Crystal, Case, Theory, Remark, Result
α-cristobalite SiO2(101) with 2.4 OSiMe3 and 2.4 OH per nm², "Ti atom (bonded to 4 Br, and to O of the surface) of intact adsorbed TiBr4, coverage 0.61 per nm²", HSE06 ΔSCF on r2SCAN+rVV10 geometries, "its lab check passed, but had no case like this; one of several forms of this termination; its calibration, in a metal, may not carry over; less sure, as electrons probably drifted into a level that the hole pulls down; less sure for a transition metal in a compound", "Ti 2p3/2 BE (vs. E_vac of the adsorbate-free surface, one-point calibration to experiment) 462.67 eV"
"(001)-(2×1) surface of Si, clean away from the reaction site", "reaction GeCl3* → GeCl2* + Cl* (decomposition of an adsorbed fragment; the group's Cl moves to a surface Si atom that is two bonds from its site, and its Ge atom bonds to a surface Si atom that is two bonds from its site) at the two atoms of one dimer (Si-GeCl3 and Si-Cl), 2.36 nm² supercell", rev-vdW-DF2//r2SCAN+rVV10, not checked against measurements; the surface rearranged as it relaxed, reaction energy into the product at the optimal site identified -1.15 eV